{"formula": "Co2Fe5", "sg": "C2/m, #12", "xc": "DFT (PBEsol)", "shortest distance from Fe to its first shell of neighbours [Å]": 2.419, "longest distance from Fe to its first shell of neighbours [Å]": 2.436}
{"formula": "Co2RuFeY4", "sg": "Pm, #6", "xc": "DFT (PBEsol)", "shortest distance from Fe to its first shell of neighbours [Å]": 2.200, "longest distance from Fe to its first shell of neighbours [Å]": 2.200}
{"formula": "C4H16Cl4FeN2", "sg": "P21/c, #14", "xc": "r2SCAN+D3(BJ)", "shortest distance from Fe to its first shell of neighbours [Å]": 2.278, "longest distance from Fe to its first shell of neighbours [Å]": 2.319}
{"formula": "Y2FeCoGe4", "sg": "C2", "xc": "DFT (r2SCAN)", "shortest distance from Fe to its first shell of neighbours [Å]": 2.242, "longest distance from Fe to its first shell of neighbours [Å]": 2.372}